Formula  Case  Method  Remark  Result
amorphous phase of In-Ga-Zn-O with 3:1:1 cation stoichiometry  O atom (bonded to 3 In and 1 Zn; 2.51 Å from the defect) at interstitial H (charge -1; as H on metal; nearest metals In at 1.9 Å, In at 2.0 Å, Zn at 2.7 Å, Ga at 2.9 Å and In at 3.4 Å)  HSE06 on r2SCAN geometries  such values missed their lab check; a learned potential made the glass; usually not the lowest form at this charge  quadrupole coupling C_Q of ¹⁷O 1.07 MHz
amorphous InGaO_x (In/Ga = 1/1)  O atom (bonded to 2 In and 1 Ga at 1.86 to 2.11 Å), defect-free, quenched sample 8  DFT (r2SCAN)  such values missed their lab check; a learned potential made the glass  quadrupole coupling C_Q of ¹⁷O 4.81 MHz; field-gradient asymmetry η 0.19
amorphous GaZnO_x (Ga/Zn = 1/1)  O atom (neighbours Ga at 1.83 Å (which has 4 O), Ga at 1.90 Å (4 O), Ga at 2.12 Å (4 O); 2.57 Å from the defect) at interstitial H (charge -1; as H on metal; nearest metals Ga at 1.5 Å, Zn at 2.1 Å, Ga at 2.7 Å, Zn at 2.9 Å and Ga at 3.1 Å)  LAK on r2SCAN geometries  such values missed their lab check; a learned potential made the glass; usually not the lowest form at this charge; includes a lasting rearrangement of the glass  quadrupole coupling C_Q of ¹⁷O 5.12 MHz; field-gradient asymmetry η 0.40
amorphous GaZnO_x (Ga/Zn = 5/1)  O atom (bonded to 2 Ga and 1 Zn; 2.66 Å from the defect) at an O vacancy holding one H (charge -1; as H on metal; the missing O was bonded to 3 Ga; nearest metals Ga at 1.9 Å, Ga at 2.0 Å, Ga at 2.5 Å, Ga at 2.9 Å and Zn at 3.0 Å)  LAK on r2SCAN geometries  such values missed their lab check; a learned potential made the glass; metals trap two of the electrons; includes a lasting rearrangement of the glass  quadrupole coupling C_Q of ¹⁷O 4.25 MHz
amorphous In-Ga oxide (In:Ga = 1:5)  O atom (neighbours Ga at 1.95 Å (which has 5 O), Ga at 2.01 Å (6 O), In at 2.07 Å (5 O), Ga at 2.26 Å (4 O); 2.57 Å from the defect) at interstitial H (charge -1; as H on metal; nearest metals Ga at 1.6 Å, In at 2.1 Å, Ga at 3.0 Å, Ga at 3.0 Å and Ga at 3.3 Å)  DFT (r2SCAN)  such values missed their lab check; a learned potential made the glass; usually not the lowest form at this charge  quadrupole coupling C_Q of ¹⁷O 4.04 MHz; field-gradient asymmetry η 0.82
amorphous InZnO_x (In/Zn = 1/1)  O atom (bonded to 2 In and 3 Zn at 1.91 to 2.43 Å), defect-free, quenched sample 5  DFT (r2SCAN)  such values missed their lab check; a learned potential made the glass; the sign means little, as η is near 1  quadrupole coupling C_Q of ¹⁷O 1.62 MHz; field-gradient asymmetry η 0.98
amorphous phase of In-Ga-Zn-O with 10:1:1 cation stoichiometry  O atom (neighbours In at 2.05 Å (which has 5 O), In at 2.15 Å (6 O), In at 2.22 Å (6 O); 2.71 Å from the defect) at interstitial H (charge -1; as H on metal; nearest metals In at 1.8 Å, Zn at 2.2 Å, In at 2.8 Å, In at 3.2 Å and In at 3.2 Å)  DFT (r2SCAN)  such values missed their lab check; a learned potential made the glass; usually not the lowest form at this charge; includes a lasting rearrangement of the glass  quadrupole coupling C_Q of ¹⁷O 5.19 MHz; field-gradient asymmetry η 0.82
amorphous InZnO_x (In/Zn = 5/1)  O atom (bonded to 1 In and 2 Zn; 2.59 Å from the defect) at an O vacancy (charge +2; the missing O was bonded to 1 In and 2 Zn; nearest metals Zn at 2.0 Å, Zn at 2.1 Å, In at 2.3 Å, Zn at 3.2 Å and In at 3.6 Å)  HSE06 on r2SCAN geometries  such values missed their lab check; a learned potential made the glass; the sign means little, as η is near 1  quadrupole coupling C_Q of ¹⁷O 4.44 MHz
amorphous InGaO_x (In/Ga = 2/1)  O atom (bonded to 3 In; 3.11 Å from the defect) at an O vacancy holding one H (charge -1; as H on metal; the missing O was bonded to 1 In and 2 Ga; nearest metals In at 1.7 Å, Ga at 1.9 Å, Ga at 2.4 Å, In at 3.2 Å and Ga at 3.4 Å)  DFT (r2SCAN)  such values missed their lab check; a learned potential made the glass; it may ionize in a larger cell; metals trap two of the electrons, and in HSE06 such forms are almost never as stable as charge +1  quadrupole coupling C_Q of ¹⁷O 4.50 MHz; field-gradient asymmetry η 0.10
amorphous phase of In-Ga-Zn-O with 1:2:1 cation stoichiometry  O atom (bonded to 1 In and 3 Ga; 4.00 Å from the defect) at interstitial H (charge -1; as H on metal; nearest metals Zn at 1.6 Å, Zn at 1.8 Å, Zn at 2.9 Å, In at 3.3 Å and Ga at 3.5 Å)  DFT (r2SCAN)  such values missed their lab check; a learned potential made the glass; usually not the lowest form at this charge; includes a lasting rearrangement of the glass  quadrupole coupling C_Q of ¹⁷O 4.09 MHz; field-gradient asymmetry η 0.50
amorphous In-Ga-Zn oxide (In:Ga:Zn = 1:4:1)  O atom (bonded to 3 Ga; 3.99 Å from the defect) at an O vacancy (charge +2; the missing O was bonded to 3 Ga; nearest metals Ga at 1.6 Å, Ga at 2.3 Å, Ga at 3.0 Å, Ga at 3.2 Å and Ga at 3.3 Å)  HSE06 on r2SCAN geometries  such values missed their lab check; a learned potential made the glass; includes a lasting rearrangement of the glass  quadrupole coupling C_Q of ¹⁷O -2.98 MHz
amorphous GaZnO_x (Ga/Zn = 2/1)  O atom (bonded to 2 Ga and 1 Zn; 2.72 Å from the defect) at interstitial H (charge +1; as a hydroxyl; nearest metals Ga at 2.4 Å, Zn at 2.4 Å, Ga at 2.6 Å, Ga at 3.1 Å and Ga at 3.3 Å)  LAK on r2SCAN geometries  such values missed their lab check; a learned potential made the glass  quadrupole coupling C_Q of ¹⁷O 5.02 MHz
amorphous In-Ga-Zn oxide (In:Ga:Zn = 5:1:6)  O atom (bonded to 4 In; 3.09 Å from the defect) at an O vacancy holding one H (charge +1; as H on metal; the missing O was bonded to 3 In; nearest metals In at 2.1 Å, In at 2.3 Å, In at 2.5 Å, Zn at 3.4 Å and In at 3.5 Å)  LAK on r2SCAN geometries  such values missed their lab check; a learned potential made the glass  quadrupole coupling C_Q of ¹⁷O 2.78 MHz
amorphous phase of In-Ga-Zn-O with 2:1:2 cation stoichiometry  O atom (bonded to 2 In and 2 Zn; 2.81 Å from the defect) at interstitial H (charge +1; as a hydroxyl; nearest metals Zn at 2.4 Å, Zn at 2.5 Å, Zn at 2.5 Å, In at 2.6 Å and In at 3.0 Å)  HSE06 on r2SCAN geometries  such values missed their lab check; a learned potential made the glass; includes a lasting rearrangement of the glass  quadrupole coupling C_Q of ¹⁷O 3.08 MHz
amorphous phase of In-Ga-Zn-O with 4:1:1 cation stoichiometry  O atom (bonded to 2 In and 1 Zn at 1.93 to 2.12 Å), defect-free, quenched sample 7  DFT (r2SCAN)  such values missed their lab check; a learned potential made the glass  quadrupole coupling C_Q of ¹⁷O 3.69 MHz; field-gradient asymmetry η 0.21
amorphous phase of In-Ga-Zn-O with 2:3:1 cation stoichiometry  O atom (bonded to 2 Ga and 1 Zn; to 2 Ga and 2 Zn without the defect; 1.77 Å from the defect) at an O vacancy (charge 0; the missing O was bonded to 2 Ga and 1 Zn; nearest metals Ga at 0.9 Å, Ga at 2.0 Å, Zn at 2.2 Å, Zn at 2.9 Å and Ga at 3.2 Å)  LAK on r2SCAN geometries  such values missed their lab check; a learned potential made the glass; includes a lasting rearrangement of the glass; the sign means little, as η is near 1  quadrupole coupling C_Q of ¹⁷O 3.58 MHz